When a surface Hf atom (bonded to 6 O, and to O of the adsorbate; 1.2 Å below the adsorbate-free surface's top heavy atom) beside intact adsorbed acetic acid on bare monoclinic-phase HfO2 (001) substrate (surface coverage 0.95 nm⁻²) is calculated with HSE06 ΔSCF on r2SCAN+rVV10 geometries (remark: its lab check passed, but had no case like this; the surface is metastable, as it has a lower form; at best metastable, as a reacted form is lower; a bond of the surface opens; less sure for a transition metal in a compound), the core-level Hf 4f7/2 binding-energy shift (relative to the substrate's own line) is 0.11 eV.